amorphous-phase InGaZnO₄, O atom (bonded to 4 In; 3.46 Å from the defect) at an O vacancy holding one H (charge -1; as H on metal; the missing O was bonded to 1 In, 1 Ga and 2 Zn; nearest metals Ga at 2.0 Å, In at 2.1 Å, Zn at 2.3 Å, Zn at 2.4 Å and In at 3.6 Å) by DFT (r2SCAN) (remark: not checked against measurements; a learned potential made the glass; it may ionize in a larger cell; metals trap two of the electrons, and in HSE06 such forms are almost never as stable as charge +1; without the cell's charged background, about 0.2 eV higher per unit of positive charge; with the core hole its sign may differ) => initial-state O 1s core-level shift (CLS) from the mean O binding energy in the defect-free film 0.09 eV, O 1s binding energy shift without final-state effects, relative to the same atom in the absence of the defect -0.33 eV
amorphous In-Ga-Zn oxide (In:Ga:Zn = 2:1:1), O atom (neighbours Zn at 1.99 Å (which has 4 O), Zn at 2.02 Å (5 O), Zn at 2.06 Å (4 O), In at 2.22 Å (6 O)), defect-free, quenched sample 6 by DFT (r2SCAN) (remark: not checked against measurements; a learned potential made the glass) => initial-state O 1s core-level shift (CLS) from the mean O binding energy in the defect-free film 0.17 eV
amorphous In-Ga-Zn oxide (In:Ga:Zn = 1:1:4), O atom (bonded to 2 In and 2 Zn; 2.88 Å from the defect) at an O vacancy (charge 0; the missing O was bonded to 1 In, 1 Ga and 1 Zn; nearest metals In at 1.1 Å, Zn at 1.8 Å, Ga at 2.9 Å, Zn at 3.1 Å and Zn at 3.3 Å) by DFT (r2SCAN) (remark: not checked against measurements; a learned potential made the glass; with the core hole its sign may differ) => initial-state O 1s core-level shift (CLS) from the mean O binding energy in the defect-free film 0.28 eV, O 1s binding energy shift without final-state effects, relative to the same atom in the absence of the defect -0.04 eV
amorphous In-Ga-Zn oxide (In:Ga:Zn = 2:3:1), O atom (bonded to 1 In and 2 Ga; 2.82 Å from the defect) at interstitial H (charge +1; as a hydroxyl; nearest metals In at 2.7 Å, In at 2.8 Å, In at 2.9 Å, In at 2.9 Å and In at 3.0 Å) by DFT (r2SCAN) (remark: not checked against measurements; a learned potential made the glass; without the cell's charged background, about 0.2 eV higher per unit of positive charge; with the core hole its sign may differ) => initial-state O 1s core-level shift (CLS) from the mean O binding energy in the defect-free film 0.24 eV, O 1s binding energy shift without final-state effects, relative to the same atom in the absence of the defect 0.06 eV
amorphous In-Ga oxide (In:Ga = 2:1), O atom (bonded to 3 In and 1 Ga; 2.79 Å from the defect) at interstitial H (charge -1; as a hydroxyl; nearest metals Ga at 2.4 Å, In at 2.6 Å, In at 2.6 Å, Ga at 2.8 Å and In at 2.9 Å) by DFT (r2SCAN) (remark: not checked against measurements; a learned potential made the glass; metals trap two of the electrons, and in HSE06 such forms are almost never as stable as charge +1; without the cell's charged background, about 0.2 eV higher per unit of positive charge; with the core hole its sign may differ) => initial-state O 1s core-level shift (CLS) from the mean O binding energy in the defect-free film 0.63 eV, O 1s binding energy shift without final-state effects, relative to the same atom in the absence of the defect 0.08 eV
amorphous In-Ga oxide (In:Ga = 3:1), O atom (bonded to 2 In and 2 Ga; to 2 In and 1 Ga without the defect; 2.51 Å from the defect) at an O vacancy holding two H (charge 0; as two H on metals; the missing O was bonded to 1 In and 2 Ga; nearest metals Ga at 1.9 Å, Ga at 2.0 Å, In at 2.3 Å, In at 3.2 Å and Ga at 3.2 Å) by DFT (r2SCAN) (remark: not checked against measurements; a learned potential made the glass; with the core hole its sign may differ) => initial-state O 1s core-level shift (CLS) from the mean O binding energy in the defect-free film 0.34 eV, O 1s binding energy shift without final-state effects, relative to the same atom in the absence of the defect 0.43 eV
amorphous mixed oxide of indium, gallium and zinc in the atomic proportions 3:1:1, O atom (bonded to 3 In; 3.47 Å from the defect) at an O vacancy holding one H (charge +1; as H on metal; the missing O was bonded to 3 In and 1 Ga; nearest metals Ga at 2.0 Å, In at 2.3 Å, In at 2.4 Å, In at 2.5 Å and In at 2.9 Å) by DFT (r2SCAN) (remark: not checked against measurements; a learned potential made the glass; without the cell's charged background, about 0.2 eV higher per unit of positive charge; with the core hole its sign may differ) => initial-state O 1s core-level shift (CLS) from the mean O binding energy in the defect-free film -0.48 eV, O 1s binding energy shift without final-state effects, relative to the same atom in the absence of the defect 0.00 eV
a-InGaO (In:Ga = 1:5), O atom (bonded to 2 In and 1 Ga; 2.83 Å from the defect) at an O vacancy (charge 0; the missing O was bonded to 3 Ga; nearest metals Ga at 1.5 Å, Ga at 1.6 Å, Ga at 2.2 Å, Ga at 3.5 Å and Ga at 3.9 Å) by DFT (r2SCAN) (remark: not checked against measurements; a learned potential made the glass; with the core hole its sign may differ) => initial-state O 1s core-level shift (CLS) from the mean O binding energy in the defect-free film 0.13 eV, O 1s binding energy shift without final-state effects, relative to the same atom in the absence of the defect 0.26 eV
amorphous mixed oxide of indium, gallium and zinc in the atomic proportions 1:1:2, O atom (bonded to 1 In, 1 Ga and 2 Zn; 3.58 Å from the defect) at interstitial H (charge -1; as H on metal; nearest metals Ga at 1.7 Å, In at 1.9 Å, Zn at 2.7 Å, In at 3.1 Å and Zn at 3.2 Å) by DFT (r2SCAN) (remark: not checked against measurements; a learned potential made the glass; usually not the lowest form at this charge; without the cell's charged background, about 0.2 eV higher per unit of positive charge; with the core hole its sign may differ) => initial-state O 1s core-level shift (CLS) from the mean O binding energy in the defect-free film 0.10 eV, O 1s binding energy shift without final-state effects, relative to the same atom in the absence of the defect -0.16 eV
amorphous mixed oxide of indium, gallium and zinc in the atomic proportions 1:4:1, O atom (bonded to 3 Ga; to 4 Ga without the defect; 2.64 Å from the defect) at an O vacancy holding two H (charge +2; as one H on metal and a hydroxyl; the missing O was bonded to 3 Ga; nearest metals Ga at 1.8 Å, Ga at 2.4 Å, Ga at 2.8 Å, Ga at 2.9 Å and Ga at 3.1 Å) by DFT (r2SCAN) (remark: not checked against measurements; a learned potential made the glass; without the cell's charged background, about 0.2 eV higher per unit of positive charge; with the core hole its sign may differ) => initial-state O 1s core-level shift (CLS) from the mean O binding energy in the defect-free film 0.72 eV, O 1s binding energy shift without final-state effects, relative to the same atom in the absence of the defect 0.31 eV
amorphous mixed oxide of indium, gallium and zinc in the atomic proportions 3:2:1, O atom (bonded to 4 In; 2.90 Å from the defect) at an O vacancy holding two H (charge +2; as one H on metal and a hydroxyl; the missing O was bonded to 2 In, 1 Ga and 1 Zn; nearest metals Ga at 1.9 Å, Zn at 2.4 Å, In at 2.7 Å, In at 3.0 Å and In at 3.7 Å) by DFT (r2SCAN) (remark: not checked against measurements; a learned potential made the glass; without the cell's charged background, about 0.2 eV higher per unit of positive charge; with the core hole its sign may differ) => initial-state O 1s core-level shift (CLS) from the mean O binding energy in the defect-free film -0.30 eV, O 1s binding energy shift without final-state effects, relative to the same atom in the absence of the defect 0.16 eV
a-GaZnO (Ga:Zn = 1:5), O atom (bonded to 4 Zn; 3.52 Å from the defect) at an O vacancy (charge 0; the missing O was bonded to 4 Zn; nearest metals Zn at 1.6 Å, Zn at 1.7 Å, Zn at 1.7 Å, Zn at 1.9 Å and Zn at 3.7 Å) by DFT (r2SCAN) (remark: not checked against measurements; a learned potential made the glass; with the core hole its sign may differ) => initial-state O 1s core-level shift (CLS) from the mean O binding energy in the defect-free film 0.06 eV, O 1s binding energy shift without final-state effects, relative to the same atom in the absence of the defect -0.10 eV
a-GaZnO (Ga:Zn = 5:1), O atom (bonded to 3 Ga; to 4 Ga without the defect; 2.48 Å from the defect) at interstitial H (charge -1; as a hydroxyl; nearest metals Ga at 2.5 Å, Ga at 2.6 Å, Ga at 2.6 Å, Ga at 2.7 Å and Ga at 2.8 Å) by DFT (r2SCAN) (remark: not checked against measurements; a learned potential made the glass; metals trap two of the electrons, and in HSE06 such forms are almost never as stable as charge +1; without the cell's charged background, about 0.2 eV higher per unit of positive charge; with the core hole its sign may differ) => initial-state O 1s core-level shift (CLS) from the mean O binding energy in the defect-free film 0.04 eV, O 1s binding energy shift without final-state effects, relative to the same atom in the absence of the defect 0.00 eV
amorphous-phase In₂O₃, O atom (neighbours In at 2.18 Å (which has 5 O), In at 2.19 Å (5 O), In at 2.21 Å (5 O), In at 2.24 Å (6 O); 2.32 Å from the defect) at interstitial H (charge -1; as H on metal; nearest metals In at 1.7 Å, In at 2.0 Å, In at 3.0 Å, In at 3.1 Å and In at 3.1 Å) by DFT (r2SCAN) (remark: not checked against measurements; a learned potential made the glass; usually not the lowest form at this charge; includes a lasting rearrangement of the glass; without the cell's charged background, about 0.2 eV higher per unit of positive charge; with the core hole its sign may differ) => initial-state O 1s core-level shift (CLS) from the mean O binding energy in the defect-free film -0.05 eV, O 1s binding energy shift without final-state effects, relative to the same atom in the absence of the defect -0.28 eV
amorphous mixed oxide of indium, gallium and zinc in the atomic proportions 1:3:2, O atom (bonded to 2 Ga and 1 Zn; 3.11 Å from the defect) at interstitial H (charge -1; as a hydroxyl; nearest metals Ga at 2.5 Å, Zn at 2.5 Å, Ga at 2.6 Å, In at 3.0 Å and Zn at 3.4 Å) by DFT (r2SCAN) (remark: not checked against measurements; a learned potential made the glass; metals trap two of the electrons, and in HSE06 such forms are almost never as stable as charge +1; without the cell's charged background, about 0.2 eV higher per unit of positive charge; with the core hole its sign may differ) => initial-state O 1s core-level shift (CLS) from the mean O binding energy in the defect-free film 0.22 eV, O 1s binding energy shift without final-state effects, relative to the same atom in the absence of the defect 0.02 eV
amorphous In-Ga-Zn oxide (In:Ga:Zn = 2:1:2), O atom (neighbours Ga at 1.82 Å (which has 4 O), Zn at 1.99 Å (4 O), In at 2.06 Å (5 O)), defect-free, quenched sample 1 by DFT (r2SCAN) (remark: not checked against measurements; a learned potential made the glass) => initial-state O 1s core-level shift (CLS) from the mean O binding energy in the defect-free film -0.24 eV
amorphous mixed oxide of indium, gallium and zinc in the atomic proportions 1:3:6, O atom (bonded to 2 Ga and 2 Zn; 3.30 Å from the defect) at an O vacancy (charge 0; the missing O was bonded to 1 Ga and 2 Zn; nearest metals Zn at 1.6 Å, Ga at 1.6 Å, Zn at 2.2 Å, Zn at 2.6 Å and Ga at 3.3 Å) by DFT (r2SCAN) (remark: not checked against measurements; a learned potential made the glass; with the core hole its sign may differ) => initial-state O 1s core-level shift (CLS) from the mean O binding energy in the defect-free film 0.17 eV, O 1s binding energy shift without final-state effects, relative to the same atom in the absence of the defect 0.00 eV
amorphous-phase Ga₂O₃, O atom (bonded to 3 Ga; 3.85 Å from the defect) at an O vacancy (charge 0; the missing O was bonded to 4 Ga; nearest metals Ga at 1.4 Å, Ga at 2.0 Å, Ga at 2.1 Å, Ga at 2.2 Å and Ga at 3.4 Å) by DFT (r2SCAN) (remark: not checked against measurements; a learned potential made the glass; with the core hole its sign may differ) => initial-state O 1s core-level shift (CLS) from the mean O binding energy in the defect-free film 0.65 eV, O 1s binding energy shift without final-state effects, relative to the same atom in the absence of the defect 0.13 eV
amorphous In-Ga-Zn oxide (In:Ga:Zn = 10:1:1), O atom (bonded to 3 In and 1 Zn; 3.79 Å from the defect) at interstitial H (charge +1; as a hydroxyl; nearest metals In at 2.6 Å, In at 2.7 Å, In at 2.8 Å, Ga at 3.0 Å and In at 3.2 Å) by DFT (r2SCAN) (remark: not checked against measurements; a learned potential made the glass; without the cell's charged background, about 0.2 eV higher per unit of positive charge; with the core hole its sign may differ) => initial-state O 1s core-level shift (CLS) from the mean O binding energy in the defect-free film -0.04 eV, O 1s binding energy shift without final-state effects, relative to the same atom in the absence of the defect 0.01 eV
a-GaZnO (Ga:Zn = 1:2), O atom (bonded to 1 Ga and 3 Zn; 2.99 Å from the defect) at interstitial H (charge -1; as a hydroxyl; nearest metals Zn at 2.4 Å, Ga at 2.5 Å, Zn at 2.5 Å, Zn at 2.5 Å and Ga at 3.0 Å) by DFT (r2SCAN) (remark: not checked against measurements; a learned potential made the glass; metals trap two of the electrons, and in HSE06 such forms are almost never as stable as charge +1; without the cell's charged background, about 0.2 eV higher per unit of positive charge; with the core hole its sign may differ) => initial-state O 1s core-level shift (CLS) from the mean O binding energy in the defect-free film 0.04 eV, O 1s binding energy shift without final-state effects, relative to the same atom in the absence of the defect -0.42 eV
a-InZnO (In:Zn = 1:3), O atom (bonded to 1 In and 3 Zn; 3.06 Å from the defect) (the lower in shift of 2 such) at an O vacancy (charge +2; the missing O was bonded to 1 In and 3 Zn; nearest metals In at 2.1 Å, Zn at 2.3 Å, Zn at 2.7 Å, Zn at 3.1 Å and Zn at 3.2 Å) by DFT (r2SCAN) (remark: not checked against measurements; a learned potential made the glass; without the cell's charged background, about 0.2 eV higher per unit of positive charge; with the core hole its sign may differ) => initial-state O 1s core-level shift (CLS) from the mean O binding energy in the defect-free film 0.19 eV, O 1s binding energy shift without final-state effects, relative to the same atom in the absence of the defect 0.05 eV
amorphous mixed oxide of indium, gallium and zinc in the atomic proportions 4:1:1, O atom (bonded to 2 In and 1 Ga; 2.82 Å from the defect) at interstitial H (charge -1; as a hydroxyl; nearest metals In at 2.4 Å, In at 2.4 Å, In at 2.5 Å, In at 2.9 Å and Ga at 3.0 Å) by DFT (r2SCAN) (remark: not checked against measurements; a learned potential made the glass; metals trap two of the electrons, and in HSE06 such forms are almost never as stable as charge +1; includes a lasting rearrangement of the glass; without the cell's charged background, about 0.2 eV higher per unit of positive charge; with the core hole its sign may differ) => initial-state O 1s core-level shift (CLS) from the mean O binding energy in the defect-free film 0.07 eV, O 1s binding energy shift without final-state effects, relative to the same atom in the absence of the defect -0.29 eV
amorphous mixed oxide of indium, gallium and zinc in the atomic proportions 2:2:1, O atom (bonded to 2 In, 1 Ga and 1 Zn; 3.14 Å from the defect) at interstitial H (charge +1; as a hydroxyl; nearest metals Zn at 2.3 Å, Zn at 2.5 Å, In at 2.7 Å, Ga at 2.9 Å and Ga at 3.0 Å) by DFT (r2SCAN) (remark: not checked against measurements; a learned potential made the glass; includes a lasting rearrangement of the glass; without the cell's charged background, about 0.2 eV higher per unit of positive charge; with the core hole its sign may differ) => initial-state O 1s core-level shift (CLS) from the mean O binding energy in the defect-free film 0.13 eV, O 1s binding energy shift without final-state effects, relative to the same atom in the absence of the defect 0.06 eV
amorphous In-Ga-Zn oxide (In:Ga:Zn = 5:1:3), O atom (bonded to 3 In and 1 Zn; 3.18 Å from the defect) at an O vacancy (charge 0; the missing O was bonded to 3 In and 1 Zn; nearest metals In at 1.7 Å, In at 1.8 Å, In at 2.7 Å, Zn at 2.7 Å and In at 3.6 Å) by DFT (r2SCAN) (remark: not checked against measurements; a learned potential made the glass; with the core hole its sign may differ) => initial-state O 1s core-level shift (CLS) from the mean O binding energy in the defect-free film 0.25 eV, O 1s binding energy shift without final-state effects, relative to the same atom in the absence of the defect -0.17 eV
a-InZnO (In:Zn = 5:1), O atom (bonded to 3 In and 1 Zn; 3.10 Å from the defect) at interstitial H (charge -1; as H on metal; nearest metals In at 1.9 Å, In at 2.0 Å, In at 2.2 Å, In at 3.2 Å and Zn at 3.3 Å) by DFT (r2SCAN) (remark: not checked against measurements; a learned potential made the glass; usually not the lowest form at this charge; without the cell's charged background, about 0.2 eV higher per unit of positive charge; with the core hole its sign may differ) => initial-state O 1s core-level shift (CLS) from the mean O binding energy in the defect-free film -0.16 eV, O 1s binding energy shift without final-state effects, relative to the same atom in the absence of the defect -0.19 eV
amorphous mixed oxide of indium, gallium and zinc in the atomic proportions 4:2:3, O atom (bonded to 2 In and 1 Zn; 2.93 Å from the defect) at an O vacancy holding two H (charge +2; as one H on metal and a hydroxyl; the missing O was bonded to 4 In; nearest metals In at 2.1 Å, In at 2.3 Å, In at 2.6 Å, In at 2.6 Å and In at 3.3 Å) by DFT (r2SCAN) (remark: not checked against measurements; a learned potential made the glass; without the cell's charged background, about 0.2 eV higher per unit of positive charge; with the core hole its sign may differ) => initial-state O 1s core-level shift (CLS) from the mean O binding energy in the defect-free film -0.14 eV, O 1s binding energy shift without final-state effects, relative to the same atom in the absence of the defect 0.37 eV
amorphous mixed oxide of indium, gallium and zinc in the atomic proportions 5:1:6, O atom (neighbours Zn at 1.94 Å (which has 4 O), Zn at 2.10 Å (5 O), In at 2.13 Å (4 O), In at 2.18 Å (5 O); 2.85 Å from the defect) at interstitial H (charge -1; as H on metal; nearest metals In at 1.9 Å, Zn at 1.9 Å, Zn at 3.0 Å, In at 3.1 Å and In at 3.3 Å) by DFT (r2SCAN) (remark: not checked against measurements; a learned potential made the glass; usually not the lowest form at this charge; without the cell's charged background, about 0.2 eV higher per unit of positive charge; with the core hole its sign may differ) => initial-state O 1s core-level shift (CLS) from the mean O binding energy in the defect-free film -0.37 eV, O 1s binding energy shift without final-state effects, relative to the same atom in the absence of the defect -0.22 eV
amorphous mixed oxide of indium, gallium and zinc in the atomic proportions 1:2:1, O atom (bonded to 1 In and 2 Zn; 3.04 Å from the defect) at an O vacancy (charge +2; the missing O was bonded to 1 Ga and 3 Zn; nearest metals Zn at 2.2 Å, Zn at 2.4 Å, Ga at 2.7 Å, Zn at 2.9 Å and In at 3.5 Å) by DFT (r2SCAN) (remark: not checked against measurements; a learned potential made the glass; without the cell's charged background, about 0.2 eV higher per unit of positive charge; with the core hole its sign may differ) => initial-state O 1s core-level shift (CLS) from the mean O binding energy in the defect-free film -0.38 eV, O 1s binding energy shift without final-state effects, relative to the same atom in the absence of the defect 0.36 eV